Computed values

B2 cobalt aluminide (110) (space group #221), 5.9 Å film | DFT (r2SCAN) (remark: doubtful: it includes the strain energy of another functional's geometry) | surface energy: 2.48 J/m²
fcc cobalt (001), 6.9 Å film | DFT (PBE) (remark: doubtful: it includes the strain energy of another functional's geometry) | surface energy: 2.50 J/m²; vs measured: Co (Fm-3m): mean surface energy = 2.282 J/m² (high temperature, near melting point)
body-centered tetragonal tin (110) (space group #139), 10.0 Å film | DFT (PBEsol) (remark: doubtful: it includes the strain energy of another functional's geometry) | surface energy: 0.47 J/m²; vs measured: Sn (I41/amd): mean surface energy = 0.685 J/m² (at the melting point)
FePt2Ni (110) (space group #123), 5.8 Å film | DFT (PBE) | surface energy: 2.08 J/m²
CoPtNi (010) (space group #44), 3.6 Å film | vdW-DF-cx (remark: doubtful: it includes the strain energy of another functional's geometry) | surface energy: 2.83 J/m²
NiCu2Al3 (10-10) (space group #164), 10.7 Å film | optB86b-vdW (remark: doubtful: it includes the strain energy of another functional's geometry) | surface energy: 1.54 J/m²
Co2NiSi6 (space group I4/mmm), (100) surface, 5.6 Å film | r2SCAN+rVV10 (remark: doubtful: it includes the strain energy of another functional's geometry) | surface energy: 2.05 J/m²
CdV2O6 (space group C2/m), (010) surface, 7.2 Å film | DFT (r2SCAN) | surface energy: 0.61 J/m²